First-principles data

crystal; space group; system; method; remark; result
hexagonal La2O3; P-3m1; Al on La's site next to interstitial H, charge 0, spin 1/2, about C1 symmetry; PBEsol on HSE06 geometries; "this charge is never the stable one; the cell is far too small for this state"; "summed spin population Σρ(Al) 0.00 electrons; summed spin population Σρ(H) 0.00 electrons; summed spin population Σρ(La) 0.58 electrons; summed spin population Σρ(O) 0.41 electrons"
surface step PtF6* + Al* → PtF5* + AlF* on the (111) face of platinum; -; -; harmonic transition-state theory on optB88-vdW//rev-vdW-DF2; "the same calculation in rev-vdW-DF2 missed its lab check on barriers; no saddle was found on the path"; log10 of the reverse reaction rate per site in s⁻¹ at unit coverages and 300 °C -15.0
amorphous Ta2O5 with a surface OH density of 4.7 nm⁻²; -; etch step *Ta + *OH + HF(g) → *Ta-F + H2O(g) (HF turning OH into H2O), before the step the site Ta has bonds to O of 1.90, 1.90, 1.90, 2.04, 2.09 and 2.10 Å, 1.27 nm² slab cell; HSE06-D3(BJ)//r²SCAN+rVV10; "not checked against measurements; a higher saddle may lie on the way; one patch of a glass that a learned potential made; the saddle covers only a later part of the step; the surface is metastable, as it has a lower form"; E_TS (relative to separated reactants) -0.38 eV
alpha-Al2O3; R-3c; Ga on Al's site next to Hf on Al's site, charge 0, spin 1/2, about C3 symmetry, nucleus: Ga with 3 O at 1.87 Å, part of the defect and with the most spin; HSE06; "this charge is never the stable one; the isotropic part lacks core polarization"; "isotropic hyperfine parameter a(⁶⁹Ga) 3854 MHz; dipolar hyperfine coupling T(⁶⁹Ga) (A∥ = A_iso + 2T) 74.2 MHz"
hydroxylated anatase TiO2(001) slab with 4.7 terminally bound OH per nm² of surface; -; "F atom (bonded to Ti of the surface; one of 2 alike) of reacted XeF2 (split into Xe (with no bond to the surface) and 2 × F (on Ti)), surface concentration Γ = 0.78 nm⁻²"; r²SCAN on r²SCAN+rVV10 geometries; "the real surface's full reconstruction is left out; other products may be lower"; "ground-state q_Bader(F) -0.62 e; q_Bader(F) with the core hole (hole charge included) 0.04 e; number of electrons gained by the adsorbate on core-hole formation from Bader analysis, which overestimates the charge transfer 0.32; highest minus lowest initial-state F 1s core-level shift (CLS) among like atoms 0.16 eV"
amorphous In-Zn oxide (In:Zn = 2:1); -; "O atom (bonded to 2 In and 2 Zn; 3.63 Å from the defect) at interstitial H (charge -1; as a hydroxyl; nearest metals In at 2.4 Å, In at 2.5 Å, In at 2.6 Å, Zn at 2.6 Å and In at 2.9 Å)"; r2SCAN; "such values missed their lab check; a learned potential made the glass; the structure isn't a minimum in HSE06; it may ionize in a larger cell; metals trap two of the electrons, and in HSE06 such forms are almost never as stable as charge +1; includes a lasting rearrangement of the glass"; "¹⁷O QCC (C_Q) -2.10 MHz; quadrupole asymmetry parameter η 0.52"
Ga2O3 with an amorphous structure; -; "O atom (bonded to 3 Ga; 3.13 Å from the defect) at an O vacancy with one H 2.5 Å away (charge -1; as H on metal; the missing O was bonded to 3 Ga; the metals nearest to the vacant site are Ga at 1.1 Å, Ga at 1.6 Å, Ga at 2.5 Å, Ga at 3.1 Å and Ga at 3.4 Å)"; r2SCAN; "not checked against measurements; a learned potential made the glass; metals trap two of the electrons; without the cell's charged background, about 0.2 eV higher per unit of positive charge; with the core hole its sign may differ"; "O 1s binding energy shift without final-state effects, relative to the O average in the defect-free film 0.65 eV; defect-induced initial-state shift in the O 1s binding energy of the same atom -0.09 eV"
amorphous In-Ga-Zn oxide (In:Ga:Zn = 1:2:1); -; "O atom (bonded to 1 In, 1 Ga and 1 Zn; 3.27 Å from the defect) at an O vacancy (charge 0; the missing O was bonded to 2 In and 1 Ga; nearest metals Zn at 1.5 Å, Ga at 1.8 Å, In at 2.2 Å, In at 2.4 Å and In at 3.7 Å)"; LAK on r²SCAN geometries; "such values missed their lab check; a learned potential made the glass"; ¹⁷O QCC (C_Q) 4.92 MHz
clean GaAs(001)-β2(2×4); -; "reaction Si2H6(g) → SiH3* + SiH3* (dissociative adsorption; SiH3 goes to the Ga atom and SiH3 to the As atom) at a threefold atom at the trench's edge and the dimer atom that it bears (bare Ga and bare As), 2.55 nm² cell"; transition-state theory on ωB97M-V//r²SCAN+rVV10; r2SCAN+rVV10 missed its lab check on barriers; "log rate (base 10, s⁻¹ per free site) with the gas at 1 Torr as the initial state, at 400 °C -5.9; log rate (base 10, s⁻¹ per free site) with the gas at 1 Torr as the initial state, at 550 °C -4.4; log rate (base 10, s⁻¹ per free site) with the gas at 1 Torr as the initial state, at 700 °C -3.3; log10 k_ads→TS (k in s⁻¹) at 400 °C 0.1; log10 k_ads→TS (k in s⁻¹) at 550 °C 2.4; log10 k_ads→TS (k in s⁻¹) at 700 °C 3.9"
a 6-atom Sn cluster on monolayer WS2; -; lowest form found, unreacted with the surface; PBEsol; the same calculation in r2SCAN+rVV10 missed its lab check; "average adatom–adatom binding energy per atom of the cluster, isolated-adatom reference (positive = attractive) 1.93 eV; adatom detachment energy (one atom, final state an isolated adatom) 2.72 eV; fragmentation energy into adsorbed clusters of 4 and 2 atoms 3.23 eV; fragmentation energy into adsorbed clusters of 3 and 3 atoms 3.58 eV"
α-cristobalite SiO2(101) with 4.9 single silanols per nm²; -; "band of the torsion of OH bonded to Hf (mixed with the bend of OH bonded to Hf and Si; one mode per cell) at the reacting site after the step O-HfCl2(OH)* + H2O → O-HfCl(OH)2* + HCl (earlier: HfCl4 binds at O-H and loses Cl as HCl, then H2O replaces the grafted group's Cl with OH, releasing HCl), 1.6 nm² cell"; r²SCAN+rVV10; "not checked against measurements; the product may have lower forms; less sure, as it couples to atoms that were held"; infrared band strength per cell for out-of-plane polarisation 54 km/mol
product complex of the gas-phase ligand exchange InCl3 + Al(N(CH3)2)3 → In(N(CH3)2)Cl2 + Al(N(CH3)2)2Cl; -; multiplicity = 1; PW6B95-D3(BJ)//ωB97X-D3(BJ); not checked against measurements; enthalpy minus the summed enthalpies of the isolated reactants, all at 298 K -236.4 kJ mol⁻¹